Relaxed structures from a DFT study of interstitial Ge near the interface of HfO2/SiO2 on Si0.75Ge0.25(001) strained to Si

They can include metastable forms and reference structures, such as a clean host or a free molecule. Learned potentials proposed many of the starting structures, and made any amorphous part.

A periodic cell (Ge23H4Hf33O130Si100, charge +1, net moment 1 μB), relaxed in r2SCAN:
290
Lattice="10.8885 0 0 0 10.8885 0 1.0626 -0.3853 38.1647" pbc="T T T"
O 2.84 2.774 0.085
O 8.319 8.14 0.128
Si 4.046 3.87 0.195
Si 9.497 9.264 0.167
Si 4.068 9.401 0.24
Si 1.586 1.762 0.307
Si 2.004 7.063 0.263
Si 7.221 6.971 0.371
Si 7.51 1.81 0.452
Si 9.146 3.583 0.461
Ge 2.815 0.058 1.506
Si 0.251 8.133 1.483
Si 8.563 0.073 1.585
Si 5.686 2.788 1.577
Si 3.075 5.518 1.611
Ge 5.58 8.162 1.575
Ge 0.065 2.774 1.749
Ge 8.311 5.392 1.724
Si 4.308 1.363 2.877
Si 9.829 6.779 2.948
Si 1.52 9.526 2.948
Ge 7.119 9.533 2.856
Ge 1.542 4.252 2.962
Si 6.912 4.097 3.117
Si 4.342 6.806 3.081
Si 9.778 1.304 3.158
Si 5.699 10.836 4.215
Ge 2.917 2.748 4.338
Ge 8.431 8.138 4.344
Si 2.903 8.185 4.333
Si 8.354 2.731 4.405
Si 0.207 5.512 4.434
Si 5.659 5.491 4.493
Si 0.254 10.841 4.451
Si 1.541 1.359 5.825
Si 7.046 1.359 5.778
Si 9.735 4.105 5.788
Si 4.261 4.163 5.796
Si 7.038 6.837 5.824
Si 1.564 6.865 5.76
Si 4.276 9.485 5.781
Si 9.746 9.527 5.771
Ge 4.534 1.171 5.958
Ge 8.383 -0.014 7.171
Si 11.083 2.75 7.181
Ge 2.891 5.509 7.181
Si 8.433 5.51 7.167
Ge 11.057 8.149 7.167
Si 5.671 8.188 7.19
Si 2.831 -0.04 7.274
Ge 5.718 2.929 7.287
Si 4.283 1.39 8.637
Si 9.74 1.382 8.555
Si 1.532 4.125 8.564
Si 4.314 6.828 8.568
Si 9.727 6.82 8.622
Si 7.003 9.546 8.58
Ge 7.116 4.251 8.704
Ge 1.482 9.504 8.67
Si 2.929 2.832 9.938
Si 5.694 0.036 9.956
Si 11.002 0.026 9.984
Ge 8.391 2.692 10.022
Si 5.617 5.523 10.023
Si 11.091 5.461 9.974
Ge 2.969 8.159 10.015
Si 8.356 8.2 9.971
Si 1.552 1.415 11.171
Si 9.717 4.132 11.338
Si 6.988 6.869 11.35
Si 4.371 9.58 11.322
Si 6.988 1.351 11.438
Si 4.302 4.129 11.404
Si 1.552 6.802 11.373
Si 9.67 9.555 11.408
Ge 2.954 0.12 12.541
Ge 11.065 2.675 12.597
Ge 8.329 5.487 12.736
Si 11.088 8.189 12.717
Si 5.652 2.742 12.802
Si 2.969 5.543 12.753
Ge 5.681 8.226 12.802
Si 8.316 -0.013 12.852
Ge 1.563 4.084 13.941
Si 1.641 9.606 13.903
Si 4.28 1.337 14.113
Si 9.764 1.33 14.1
Si 9.739 6.86 14.118
Si 6.977 4.111 14.199
Si 4.232 6.929 14.22
Ge 7.025 9.547 14.416
Si 0.535 0.177 15.335
Si 2.635 2.504 15.274
Si 10.913 5.225 15.281
Si 8.705 2.974 15.359
Si 3.246 8.777 15.391
Si 5.826 5.766 15.483
Si 5.037 10.432 15.455
Si 8.246 7.84 15.666
O 1.561 1.374 15.77
O 9.809 4.111 15.826
O 7.056 6.755 15.906
H 0.799 5.839 16.378
O 3.071 3.304 16.61
O 8.168 2.186 16.682
O 11.172 10.233 16.726
O 2.451 8.636 16.844
H 5.267 -0.01 16.858
O 5.091 5.421 16.891
O 8.895 8.076 17.151
Si 1.258 9.355 17.711
O 6.469 3.562 18.032
Si 7.845 2.716 18.183
Si 2.588 3.378 18.157
O 1.061 3.969 18.243
O 10.024 5.899 18.168
Si 5.306 4.656 18.297
Si 9.776 7.485 18.394
O 11.207 8.241 18.407
O 9.219 3.459 18.665
O 2.684 1.896 18.763
O 3.821 4.222 18.819
Si 10.495 4.481 18.829
O 1.957 10.264 18.845
O 7.415 1.507 19.136
O 5.951 5.578 19.456
Si 2.062 0.751 19.704
O 8.983 7.72 19.809
O 0.56 1.273 20.055
O 6.658 10.061 20.139
Si 7.52 0.537 20.416
O 10.726 4.732 20.394
O 9.12 0.257 20.577
O 2.925 0.552 21.046
Si 6.387 5.184 20.973
Si 10.377 1.025 21.215
O 7.829 4.52 21.23
Si 9.187 7.983 21.403
Hf 5.992 8.794 21.479
O 5.281 4.148 21.59
O 6.386 6.655 21.674
O 10.365 8.944 21.735
O 7.074 1.195 21.812
O 3.245 5.742 21.817
Hf 9.707 4.452 22.002
O 4.142 8.215 22.035
O 10.018 2.408 22.058
O 7.851 8.57 22.228
O 2.852 3.123 22.321
Si 3.884 4.351 22.347
O 9.315 6.572 22.251
O 1.543 7.683 22.302
O 11.023 0.267 22.495
Si 3.006 7.169 22.524
O 5.377 10.27 22.736
Hf 3.148 1.018 22.958
O 11.288 4.803 23.303
Hf 0.687 9.219 23.28
O 2.575 9.938 23.449
Hf 7.574 6.629 23.503
Hf 6.573 0.834 23.7
O 4.902 1.949 23.747
O 1.582 1.797 23.887
O 3.834 4.586 24.004
O 6.464 4.995 23.972
Hf 10.426 1.522 24.118
O 8.854 4.849 24.108
O 8.401 1.968 24.164
O 3.339 7.192 24.2
O 5.871 7.604 24.2
Hf 1.841 3.812 24.327
Hf 4.429 9.178 24.285
O 11.457 7.811 24.813
Hf 10.426 6.017 24.891
O 8.729 7.44 24.949
O 10.629 10.582 24.888
O 6.213 10.129 25.048
Hf 5.031 5.907 25.137
O 3.709 0.323 25.209
Hf 7.496 3.591 25.167
O 10.993 3.06 25.411
O 1.375 5.463 25.623
O 6.576 1.653 25.708
Hf 4.538 2.185 25.881
O 2.71 2.993 26.051
O 5.582 3.996 26.083
Hf 2.149 7.3 26.161
O 3.709 8.756 26.185
O 6.696 6.25 26.474
O 3.754 6.007 26.662
O 8.595 9.75 26.679
O 9.784 5.973 26.765
Hf 6.81 -0.268 26.913
Hf 8.29 7.568 26.941
Hf 10.513 10.401 26.94
O 1.447 0.757 27
O 1.272 9.1 27.02
O 7.99 3.736 27.06
Hf 3.011 10.457 27.055
O 9.916 1.434 27.179
Hf 0.93 2.697 27.304
O 4.683 0.867 27.507
O 6.489 8.788 27.708
Hf 6.502 4.894 28.042
O 1.935 6.882 28.223
O 9.966 7.923 28.175
O 7.261 1.107 28.347
O 10.383 3.89 28.355
Hf 8.869 2.473 28.525
O 2.233 3.769 28.47
O 4.896 3.64 28.6
Hf 3.369 5.451 28.64
O 8.015 6.149 28.702
Hf 9.947 5.831 28.899
O 5.216 6.362 28.999
O 2.761 9.697 29.014
O 10.611 10.313 29.025
Hf 0.826 8.491 29.123
Hf 5.591 1.856 29.349
O 0.917 1.843 29.5
Hf 5.761 8.301 29.536
O 7.289 3.445 29.552
O 5.4 10.452 29.805
O 3.724 1.479 30.051
Hf 2.352 2.943 30.344
O 11.061 6.915 30.267
O 9.268 1.858 30.425
O 2.899 5.09 30.531
O 7.379 8.181 30.515
Hf 10.892 0.468 30.732
Hf 3.598 10.334 30.663
O 9.527 4.642 30.883
O 4.393 8.439 31.037
O 0.916 9.338 31.034
O 5.846 2.475 31.387
Hf 7.921 3.215 31.536
O 1.941 0.831 31.754
O 1.048 3.663 31.797
Si 10.569 4.478 32.096
Si 7.703 8.383 32.083
O 3.493 3.354 32.219
O 7.069 4.903 32.218
Hf 11.155 7.839 32.272
O 9.874 0.069 32.428
O 2.382 7.186 32.408
O 9.162 7.822 32.361
O 7.45 9.93 32.457
Hf 2.503 5.158 32.595
Si 4.824 2.575 32.655
O 7.797 1.686 32.789
O 11.223 5.785 32.771
O 6.49 7.568 32.898
O 3.211 9.813 32.851
O 4.256 1.098 33.049
Si 8.399 0.222 33.063
Si 2.745 0.45 33.136
O 4.716 5.916 33.084
Hf 4.047 7.925 33.095
O 9.748 3.555 33.195
Si 6.364 5.915 33.224
O 5.433 3.302 33.988
O 11.205 8.694 34.071
O 1.921 0.754 34.459
O 2.43 5.155 34.567
O 7.177 5.818 34.643
O 8.254 0.036 34.692
Si 9.97 3.409 34.848
O 3.412 7.577 34.965
O 11.495 2.864 35.201
O 8.783 2.485 35.414
O 9.636 4.889 35.395
O 9.258 7.448 35.389
O 3.479 2.524 35.484
Si 5.104 2.779 35.507
Si 10.762 8.108 35.492
Si 1.945 1.945 35.562
Si 8.489 6.035 35.581
Si 2.434 6.413 35.574
Si 7.794 1.218 35.686
O 6.182 1.548 35.66
O 11.817 6.945 35.88
O 10.824 9.189 36.744
O 5.439 3.779 36.763
O 1.84 1.267 37.038
O 2.845 5.843 37.054
O 7.886 5.951 37.095
O 8.11 0.75 37.199
H 5.787 9.594 37.205
H 10.728 3.653 37.323
O 4.014 7.919 37.945

A periodic cell (Ge23H4Hf33O130Si100, charge +2), relaxed in r2SCAN:
290
Lattice="10.8885 0 0 0 10.8885 0 1.0626 -0.3853 38.1647" pbc="T T T"
O 2.849 2.763 0.108
Si 4.048 3.869 0.188
O 8.283 8.171 0.153
Si 9.47 9.281 0.161
Si 4.066 9.401 0.245
Si 1.589 1.757 0.296
Si 1.993 7.058 0.254
Si 7.504 1.811 0.447
Si 7.197 6.991 0.366
Si 9.145 3.584 0.452
Ge 2.82 0.063 1.51
Si 0.23 8.137 1.457
Si 8.521 0.069 1.605
Si 5.683 2.785 1.578
Si 3.066 5.507 1.603
Ge 5.577 8.186 1.601
Ge 0.067 2.768 1.735
Ge 8.305 5.404 1.697
Si 4.279 1.395 2.899
Si 9.809 6.794 2.933
Si 1.494 9.53 2.918
Ge 7.031 9.609 2.928
Ge 1.552 4.224 2.969
Si 9.78 1.298 3.139
Si 6.908 4.117 3.093
Si 4.335 6.797 3.069
Si 5.61 0.048 4.311
Ge 2.921 2.745 4.33
Si 8.409 2.79 4.347
Si 2.844 8.145 4.281
Ge 8.4 8.158 4.32
Si 0.259 -0.042 4.444
Si 0.2 5.517 4.415
Si 5.647 5.481 4.492
Si 7.043 1.451 5.675
Si 4.226 4.134 5.749
Si 4.203 9.48 5.692
Si 9.761 9.497 5.739
Si 1.566 1.391 5.776
Si 9.75 4.122 5.786
Si 1.551 6.849 5.758
Si 7.056 6.819 5.799
Ge 8.451 0.01 7.141
Si 2.884 0.048 7.173
Ge 5.65 0.03 7.181
Si 0.21 2.744 7.161
Ge 5.609 2.821 7.154
Ge 2.899 5.49 7.165
Si 8.412 5.482 7.175
Si 5.654 8.127 7.17
Ge 11.065 8.149 7.175
Si 9.76 1.401 8.57
Si 1.527 4.127 8.559
Ge 7.025 4.149 8.591
Si 4.3 6.805 8.581
Si 9.736 6.791 8.613
Si 7.08 9.466 8.633
Ge 1.548 9.552 8.582
Si 4.213 1.449 8.657
Si 11.036 0.007 9.949
Si 5.685 0.031 10.001
Ge 8.364 2.708 9.988
Si 2.885 2.872 9.99
Si 5.63 5.476 9.985
Si 11.091 5.45 9.978
Si 8.425 8.125 10.036
Ge 2.955 8.171 9.986
Si 1.542 1.399 11.182
Si 9.703 4.122 11.326
Si 6.979 6.82 11.347
Si 4.358 9.549 11.33
Si 7.01 1.36 11.441
Si 4.314 4.137 11.418
Si 1.555 6.805 11.359
Si 9.71 9.555 11.41
Ge 2.962 0.116 12.548
Ge 11.046 2.664 12.594
Ge 8.335 5.467 12.748
Si 11.105 8.178 12.727
Si 8.329 -0.027 12.842
Si 5.656 2.735 12.809
Si 2.968 5.549 12.75
Ge 5.684 8.197 12.795
Ge 1.559 4.078 13.922
Si 1.654 9.597 13.909
Si 4.285 1.332 14.122
Si 9.761 1.315 14.105
Si 9.746 6.849 14.12
Si 6.979 4.098 14.212
Si 4.231 6.921 14.227
Ge 7.031 9.527 14.399
Si 0.538 0.166 15.337
Si 2.634 2.507 15.272
Si 10.92 5.213 15.284
Si 8.706 2.956 15.372
Si 3.257 8.774 15.402
Si 5.824 5.757 15.493
Si 5.053 10.423 15.454
O 1.558 1.374 15.747
Si 8.254 7.83 15.669
O 9.815 4.095 15.811
O 7.059 6.748 15.886
H 0.816 5.824 16.373
O 3.054 3.316 16.599
O 8.173 2.167 16.687
O 11.18 10.223 16.72
O 2.458 8.634 16.844
H 5.309 -0.017 16.85
O 5.084 5.428 16.894
O 8.898 8.074 17.145
Si 1.262 9.349 17.721
O 6.468 3.564 17.994
O 10.022 5.894 18.148
Si 7.838 2.714 18.189
Si 2.58 3.376 18.158
O 1.054 3.968 18.237
Si 5.306 4.65 18.3
Si 9.777 7.477 18.398
O 11.21 8.229 18.396
O 2.676 1.886 18.739
O 9.214 3.46 18.653
O 3.821 4.212 18.811
Si 10.49 4.482 18.833
O 1.958 10.262 18.844
O 7.392 1.515 19.141
O 5.958 5.567 19.453
Si 2.062 0.753 19.707
O 8.983 7.715 19.803
O 0.56 1.275 20.049
O 6.654 10.061 20.135
Si 7.515 0.536 20.419
O 10.718 4.742 20.39
O 9.119 0.266 20.555
O 2.931 0.559 21.04
Si 6.388 5.184 20.978
Si 10.372 1.029 21.21
O 7.829 4.518 21.224
Si 9.186 7.986 21.401
Hf 5.988 8.8 21.486
O 5.279 4.15 21.587
O 6.387 6.66 21.668
O 10.368 8.946 21.716
O 7.077 1.192 21.815
O 3.244 5.744 21.813
O 10.016 2.413 22.049
Hf 9.704 4.455 22.008
O 4.138 8.217 22.022
O 9.312 6.575 22.247
O 7.852 8.576 22.224
O 2.851 3.125 22.318
Si 3.882 4.354 22.348
O 1.54 7.685 22.297
O 11.013 0.268 22.489
Si 3.004 7.173 22.519
O 5.369 10.278 22.737
Hf 3.149 1.022 22.96
O 11.287 4.807 23.3
Hf 0.683 9.22 23.274
O 2.57 9.942 23.442
Hf 7.572 6.637 23.504
Hf 6.57 0.837 23.705
O 4.9 1.956 23.748
O 1.578 1.8 23.882
O 3.831 4.591 24.003
O 6.462 5.003 23.97
Hf 10.423 1.525 24.115
O 8.852 4.853 24.103
O 8.398 1.974 24.162
O 3.337 7.198 24.195
O 5.867 7.612 24.191
Hf 1.838 3.816 24.326
Hf 4.422 9.184 24.286
O 11.455 7.814 24.808
Hf 10.423 6.02 24.891
O 8.727 7.445 24.948
O 10.626 10.586 24.885
O 6.207 10.134 25.05
Hf 5.028 5.914 25.134
O 3.703 0.328 25.204
Hf 7.493 3.596 25.166
O 10.989 3.065 25.407
O 1.372 5.466 25.622
O 6.574 1.658 25.709
Hf 4.534 2.193 25.881
O 2.705 2.998 26.05
O 5.578 4.002 26.081
Hf 2.144 7.305 26.159
O 3.704 8.761 26.184
O 6.691 6.257 26.471
O 3.75 6.013 26.66
O 8.591 9.755 26.677
O 9.779 5.976 26.764
Hf 6.807 -0.265 26.914
Hf 8.286 7.574 26.94
Hf 10.508 10.407 26.936
O 1.441 0.764 27.001
O 1.265 9.105 27.017
O 7.985 3.741 27.059
Hf 3.005 10.463 27.052
O 9.911 1.44 27.177
Hf 0.924 2.703 27.301
O 4.676 0.874 27.506
O 6.488 8.79 27.709
Hf 6.495 4.9 28.038
O 1.925 6.884 28.221
O 9.961 7.926 28.175
O 7.254 1.111 28.348
O 10.377 3.894 28.358
Hf 8.862 2.477 28.522
O 2.227 3.771 28.471
O 4.89 3.644 28.597
Hf 3.362 5.455 28.635
O 8.009 6.153 28.701
Hf 9.941 5.836 28.895
O 5.208 6.366 28.999
O 2.754 9.699 29.01
O 10.605 10.317 29.023
Hf 0.821 8.496 29.119
Hf 5.583 1.861 29.344
O 0.91 1.848 29.503
Hf 5.757 8.303 29.534
O 7.281 3.448 29.552
O 5.39 10.451 29.801
O 3.719 1.483 30.055
Hf 2.345 2.946 30.344
O 11.051 6.922 30.271
O 9.258 1.861 30.427
O 2.891 5.097 30.53
O 7.374 8.187 30.518
Hf 10.883 0.472 30.728
Hf 3.589 10.336 30.658
O 9.518 4.643 30.892
O 4.389 8.443 31.04
O 0.914 9.345 31.033
O 5.843 2.474 31.389
Hf 7.914 3.219 31.531
O 1.935 0.838 31.756
O 1.044 3.671 31.802
Si 10.564 4.485 32.1
Si 7.695 8.392 32.084
O 3.49 3.363 32.221
O 7.062 4.906 32.221
Hf 11.146 7.846 32.264
O 9.87 0.071 32.429
O 2.375 7.195 32.411
O 9.154 7.833 32.372
O 7.44 9.939 32.462
Hf 2.497 5.167 32.588
Si 4.819 2.58 32.653
O 7.798 1.697 32.803
O 11.216 5.794 32.774
O 6.483 7.574 32.902
O 3.208 9.82 32.855
Si 8.396 0.229 33.061
Si 2.74 0.456 33.134
O 4.249 1.109 33.065
O 4.708 5.922 33.089
Hf 4.043 7.934 33.088
O 9.75 3.566 33.211
Si 6.357 5.921 33.221
O 5.43 3.307 33.99
O 11.204 8.695 34.076
O 1.915 0.764 34.46
O 2.412 5.163 34.568
O 7.171 5.822 34.644
O 8.254 0.039 34.695
Si 9.966 3.417 34.856
O 3.408 7.586 34.971
O 11.491 2.872 35.224
O 8.786 2.489 35.434
O 9.625 4.891 35.424
O 9.255 7.451 35.407
O 3.476 2.53 35.504
Si 5.102 2.781 35.5
Si 10.758 8.114 35.491
Si 1.942 1.952 35.558
Si 8.478 6.042 35.58
Si 2.428 6.424 35.565
Si 7.794 1.221 35.681
O 6.182 1.554 35.672
O 11.819 6.966 35.912
O 10.8 9.206 36.748
O 5.438 3.78 36.766
O 1.842 1.264 37.039
O 2.848 5.842 37.049
O 7.859 5.974 37.098
O 8.105 0.749 37.203
H 5.79 9.591 37.214
H 10.737 3.659 37.323
O 4.008 7.92 37.97

A periodic cell (Ge23H4Hf33O130Si100, charge +2), relaxed in r2SCAN:
290
Lattice="10.8885 0 0 0 10.8885 0 1.0626 -0.3853 38.1647" pbc="T T T"
O 2.832 2.791 0.131
Si 4.05 3.876 0.189
Si 2.003 7.087 0.239
O 8.31 8.153 0.156
Si 9.488 9.276 0.157
Si 4.074 9.416 0.242
Si 1.585 1.765 0.301
Si 7.501 1.807 0.439
Si 9.126 3.591 0.441
Si 7.209 6.983 0.365
Ge 2.808 0.06 1.515
Si 0.246 8.144 1.469
Si 8.546 0.076 1.586
Si 5.689 2.797 1.579
Si 3.097 5.552 1.587
Ge 5.577 8.178 1.586
Ge 10.925 2.758 1.725
Ge 8.3 5.399 1.714
Si 4.292 1.385 2.878
Ge 1.457 4.345 2.863
Si 9.805 6.805 2.934
Si 1.517 9.52 2.947
Ge 7.083 9.574 2.882
Si 6.92 4.098 3.116
Si 4.341 6.821 3.094
Si 9.762 1.308 3.159
Ge 2.804 2.852 4.247
Si 5.684 -0.021 4.32
Si 2.901 8.193 4.348
Ge 8.41 8.16 4.337
Si 8.356 2.737 4.41
Si 0.179 5.543 4.434
Si 0.24 10.832 4.438
Si 5.668 5.49 4.489
Ge 4.27 1.447 5.744
Si 1.506 1.371 5.808
Si 7.049 1.371 5.774
Si 9.733 4.109 5.783
Si 4.254 4.175 5.792
Si 7.042 6.841 5.825
Si 1.569 6.862 5.761
Si 4.283 9.49 5.777
Si 9.741 9.52 5.776
Si 2.888 -0.025 7.248
Ge 8.38 -0.016 7.176
Si 11.073 2.758 7.191
Ge 2.885 5.503 7.199
Si 8.434 5.51 7.168
Ge 11.063 8.147 7.173
Si 5.67 8.182 7.195
Ge 5.735 2.832 7.278
Si 4.292 1.379 8.645
Si 9.736 1.377 8.56
Si 1.534 4.112 8.578
Si 4.317 6.825 8.576
Si 9.73 6.815 8.627
Ge 1.509 9.516 8.645
Si 7.011 9.532 8.59
Ge 7.102 4.233 8.677
Si 2.936 2.811 9.939
Si 5.7 0.02 9.968
Si 11.014 0.017 9.972
Ge 8.384 2.691 10.019
Si 5.62 5.507 10.016
Si 11.09 5.455 9.981
Ge 2.971 8.16 10.012
Si 8.361 8.188 9.978
Si 1.555 1.402 11.173
Si 9.713 4.127 11.34
Si 6.991 6.854 11.349
Si 4.373 9.568 11.33
Si 6.991 1.346 11.44
Si 4.307 4.116 11.402
Si 1.553 6.8 11.37
Si 9.679 9.547 11.403
Ge 2.957 0.111 12.547
Ge 11.062 2.663 12.593
Si 2.972 5.535 12.746
Ge 8.33 5.478 12.744
Si 11.091 8.181 12.719
Si 8.323 -0.023 12.846
Si 5.655 2.733 12.807
Ge 5.684 8.21 12.802
Ge 1.562 4.078 13.93
Si 1.643 9.596 13.904
Si 4.283 1.329 14.119
Si 9.764 1.319 14.099
Si 9.743 6.853 14.121
Si 6.978 4.102 14.205
Si 4.232 6.917 14.22
Ge 7.028 9.535 14.411
Si 0.536 0.166 15.336
Si 2.634 2.502 15.274
Si 10.919 5.217 15.283
Si 8.707 2.962 15.364
Si 3.247 8.767 15.394
Si 5.824 5.757 15.489
Si 5.042 10.421 15.455
Si 8.25 7.833 15.67
O 1.559 1.369 15.752
O 9.814 4.1 15.811
O 7.056 6.749 15.889
H 0.814 5.828 16.374
O 3.058 3.311 16.601
O 8.171 2.171 16.678
O 11.174 10.222 16.72
O 2.451 8.628 16.839
H 5.279 -0.024 16.856
O 5.086 5.422 16.891
O 8.896 8.073 17.147
Si 1.259 9.347 17.716
O 6.466 3.557 18.001
O 10.022 5.892 18.148
Si 7.839 2.711 18.182
Si 2.582 3.374 18.157
O 1.055 3.966 18.235
Si 5.306 4.648 18.297
Si 9.776 7.476 18.396
O 11.208 8.229 18.399
O 2.678 1.886 18.742
O 9.214 3.457 18.65
O 3.82 4.213 18.811
Si 10.49 4.478 18.828
O 1.959 10.26 18.839
O 7.401 1.506 19.132
O 5.957 5.566 19.45
Si 2.062 0.749 19.702
O 8.981 7.711 19.804
O 0.56 1.27 20.045
O 6.656 10.057 20.132
Si 7.516 0.533 20.413
O 10.719 4.737 20.388
O 9.119 0.26 20.559
O 2.929 0.553 21.037
Si 6.387 5.18 20.973
Si 10.374 1.024 21.207
O 7.829 4.515 21.224
Si 9.185 7.981 21.401
Hf 5.989 8.794 21.479
O 5.279 4.145 21.585
O 6.386 6.654 21.667
O 10.366 8.942 21.719
O 7.075 1.191 21.808
O 3.244 5.74 21.812
O 10.017 2.408 22.047
Hf 9.704 4.451 22.003
O 4.14 8.213 22.027
O 9.313 6.571 22.247
O 7.851 8.57 22.223
O 2.85 3.122 22.316
Si 3.883 4.349 22.344
O 1.541 7.681 22.296
O 11.018 0.265 22.486
Si 3.004 7.168 22.518
O 5.372 10.272 22.732
Hf 3.147 1.018 22.955
O 11.287 4.803 23.298
Hf 0.684 9.217 23.272
O 2.572 9.938 23.441
Hf 7.572 6.63 23.5
Hf 6.571 0.833 23.698
O 4.9 1.95 23.743
O 1.579 1.797 23.881
O 3.832 4.585 24.001
O 6.462 4.996 23.969
Hf 10.423 1.522 24.11
O 8.852 4.848 24.102
O 8.399 1.969 24.159
O 3.336 7.191 24.194
O 5.868 7.605 24.192
Hf 1.838 3.812 24.322
Hf 4.424 9.178 24.28
O 11.455 7.81 24.806
Hf 10.424 6.016 24.887
O 8.727 7.44 24.945
O 10.627 10.583 24.882
O 6.208 10.129 25.045
Hf 5.028 5.908 25.132
O 3.704 0.324 25.203
Hf 7.494 3.591 25.163
O 10.989 3.06 25.405
O 1.371 5.462 25.62
O 6.574 1.653 25.705
Hf 4.534 2.188 25.875
O 2.706 2.994 26.048
O 5.579 3.997 26.082
Hf 2.145 7.301 26.155
O 3.704 8.757 26.18
O 6.692 6.252 26.47
O 3.75 6.008 26.658
O 8.592 9.75 26.673
O 9.779 5.972 26.761
Hf 6.809 -0.268 26.908
Hf 8.287 7.569 26.935
Hf 10.51 10.403 26.932
O 1.442 0.76 27
O 1.266 9.101 27.014
Hf 3.007 10.46 27.046
O 7.985 3.736 27.058
O 9.912 1.436 27.175
Hf 0.925 2.699 27.296
O 4.676 0.872 27.504
O 6.489 8.788 27.704
Hf 6.496 4.896 28.037
O 1.925 6.88 28.218
O 9.962 7.922 28.172
O 7.255 1.106 28.345
O 10.378 3.889 28.356
Hf 8.863 2.472 28.518
O 2.228 3.768 28.469
O 4.89 3.642 28.599
Hf 3.363 5.452 28.632
O 8.011 6.147 28.7
Hf 9.943 5.832 28.89
O 5.209 6.363 28.997
O 2.756 9.694 29.006
O 10.606 10.313 29.021
Hf 0.822 8.492 29.115
Hf 5.584 1.856 29.34
O 0.912 1.843 29.503
Hf 5.759 8.3 29.529
O 7.282 3.443 29.551
O 5.39 10.447 29.799
O 3.72 1.479 30.055
Hf 2.348 2.943 30.34
O 11.052 6.919 30.269
O 9.258 1.855 30.425
O 2.892 5.094 30.529
O 7.376 8.184 30.514
Hf 10.885 0.468 30.724
Hf 3.588 10.332 30.653
O 9.52 4.637 30.891
O 4.389 8.438 31.036
O 0.919 9.341 31.029
O 5.846 2.468 31.388
Hf 7.916 3.213 31.527
O 1.937 0.834 31.757
O 1.047 3.666 31.8
Si 10.567 4.479 32.098
Si 7.698 8.389 32.08
O 3.493 3.36 32.218
O 7.067 4.9 32.223
Hf 11.148 7.841 32.257
O 9.873 0.067 32.428
O 2.377 7.19 32.408
O 9.157 7.83 32.369
O 7.442 9.936 32.458
Hf 2.499 5.162 32.584
Si 4.822 2.578 32.65
O 7.801 1.694 32.804
O 11.218 5.789 32.773
O 6.487 7.57 32.898
O 3.214 9.817 32.853
Si 8.398 0.224 33.058
Si 2.743 0.452 33.133
O 4.251 1.109 33.07
O 4.712 5.919 33.086
Hf 4.047 7.93 33.08
O 9.756 3.557 33.209
Si 6.36 5.918 33.219
O 5.429 3.307 33.988
O 11.209 8.69 34.071
O 1.92 0.758 34.462
O 2.419 5.157 34.567
O 7.173 5.821 34.645
O 8.256 0.033 34.692
Si 9.969 3.411 34.853
O 3.411 7.585 34.965
O 11.493 2.866 35.227
O 8.79 2.483 35.435
O 9.628 4.886 35.418
O 9.259 7.448 35.405
O 3.479 2.527 35.51
Si 5.104 2.778 35.497
Si 10.764 8.108 35.485
Si 1.945 1.947 35.558
Si 8.483 6.037 35.576
Si 2.434 6.422 35.558
Si 7.794 1.217 35.675
O 6.182 1.551 35.667
O 11.822 6.957 35.905
O 10.811 9.198 36.743
O 5.44 3.774 36.767
O 1.847 1.261 37.041
O 2.858 5.852 37.047
O 7.872 5.966 37.097
O 8.095 0.743 37.199
H 5.803 9.624 37.223
H 10.73 3.672 37.32
O 4.004 7.956 37.943
